monoclinic copper indium oxide Cu2In2O5 in P2/c; r2SCAN+U; enthalpy of formation: -1.43 eV atom⁻¹
TiNbRu2 in P4/mmm; r2SCAN meta-GGA; enthalpy of formation: -0.55 eV atom⁻¹
tetragonal Nb-Cu-Sn compound Nb2CuSn in P4/mmm; r2SCAN meta-GGA; enthalpy of formation: -0.09 eV atom⁻¹
orthorhombic ZnPtIr2Mg2Y3 in Amm2; r2SCAN meta-GGA; enthalpy of formation: -0.82 eV atom⁻¹
IrTe6I3 in R-3c; r2SCAN+rVV10; enthalpy of formation: -0.21 eV atom⁻¹
rhombohedral ScHBr2 in R3m; r2SCAN+rVV10; enthalpy of formation: -1.53 eV atom⁻¹
orthorhombic Sr-Ag compound Sr2Ag7 in Cmcm; r2SCAN meta-GGA; enthalpy of formation: -0.20 eV atom⁻¹
TiCuIn2 in P4/mmm; r2SCAN meta-GGA; enthalpy of formation: -0.14 eV atom⁻¹
orthorhombic manganese platinum silicide MnPtSi in Pnma; r2SCAN meta-GGA; enthalpy of formation: -0.67 eV atom⁻¹
monoclinic Ag-Au-Zn compound Ag2Au4Zn5 in P2/m; r2SCAN meta-GGA; enthalpy of formation: -0.13 eV atom⁻¹
cubic CmRe2O8 in Fm-3m; r2SCAN meta-GGA; enthalpy of formation: -2.14 eV atom⁻¹
rhombohedral chromium protactinium oxide CrPa2O7 in R-3m; r2SCAN meta-GGA; enthalpy of formation: -3.13 eV atom⁻¹
tetragonal Sc-Pd-Al compound Sc2PdAl in P4/mmm; r2SCAN meta-GGA; enthalpy of formation: -0.70 eV atom⁻¹
tetragonal La-Au compound La4Au in I4/m; r2SCAN meta-GGA; enthalpy of formation: -0.35 eV atom⁻¹
monoclinic SnH2F2 in P21; r2SCAN+rVV10; enthalpy of formation: -1.45 eV atom⁻¹
orthorhombic Sr-Mg compound Sr2Mg3 in Fdd2; r2SCAN meta-GGA; enthalpy of formation: -0.03 eV atom⁻¹
tetragonal zirconium tin oxide ZrSnO4 in I41/a; r2SCAN meta-GGA; enthalpy of formation: -2.72 eV atom⁻¹
monoclinic Fe3At8 in C2/m; r2SCAN+rVV10; enthalpy of formation: -0.09 eV atom⁻¹
monoclinic lithium vanadium selenide LiV2Se4 in C2/m; r2SCAN meta-GGA; enthalpy of formation: -1.02 eV atom⁻¹
trigonal gallium chromium telluride GaCr3Te6 in P3m1; r2SCAN+rVV10; enthalpy of formation: -0.42 eV atom⁻¹
monoclinic cesium potassium plutonium chloride Cs2KPuCl6 in P21/c; r2SCAN+rVV10; enthalpy of formation: -2.44 eV atom⁻¹
C10H9BrRu in P21/m; r2SCAN+rVV10; enthalpy of formation: 0.06 eV atom⁻¹
MgMn6Nb4O18 in P3; r2SCAN+U; enthalpy of formation: -2.56 eV atom⁻¹
cubic Y-Pd-Au-In compound YPdAuIn in F-43m; r2SCAN meta-GGA; enthalpy of formation: -0.81 eV atom⁻¹
tetragonal Zn4Mn12CN3 in P4/mmm; r2SCAN meta-GGA; enthalpy of formation: -0.31 eV atom⁻¹
hexagonal strontium manganese arsenide Sr2Mn12As7 in P-6; r2SCAN meta-GGA; enthalpy of formation: -0.50 eV atom⁻¹
monoclinic rubidium lead neptunium telluride Rb3Pb2NpTe6 in C2/m; r2SCAN+rVV10; enthalpy of formation: -0.94 eV atom⁻¹
monoclinic Ca-Ir-Cu compound Ca8Ir2Cu in Cm; r2SCAN meta-GGA; enthalpy of formation: -0.19 eV atom⁻¹
orthorhombic RbNi4P3O12 in Pnnm; r2SCAN+U; enthalpy of formation: -2.07 eV atom⁻¹
tetragonal vanadium tungsten silicide VW4Si10 in I4/mmm; r2SCAN meta-GGA; enthalpy of formation: -0.33 eV atom⁻¹
hexagonal tantalum ruthenium arsenide TaRuAs in P-6m2; r2SCAN meta-GGA; enthalpy of formation: -0.39 eV atom⁻¹
monoclinic rubidium erbium protactinium telluride Rb2Er2PaTe6 in C2/m; r2SCAN+rVV10; enthalpy of formation: -1.47 eV atom⁻¹